N12 predicts that the (110) surface of K2NaCrF6 (Fm-3m) (11.7 Å film) has a maximum spin magnetic moment on a single atom of 2.752 μ_B. PET-OMAD-S+D3(BJ) (machine-learned potential) predicts that BiSnCsI$_6$ (No. 163) (remark: doubtful: it relaxed to a cell whose proportions differ from the given one's by over 8%) has an elastic tensor component C$_{11}$ of 19.94 GPa, an elastic tensor component C$_{12}$ of 16.15 GPa, an elastic tensor component C$_{13}$ of 10.90 GPa, an elastic tensor component C$_{33}$ of 18.61 GPa, an elastic tensor component C$_{44}$ of 3.21 GPa and a maximum zone-centre vibrational frequency of the computational cell of 150.8 cm^-1.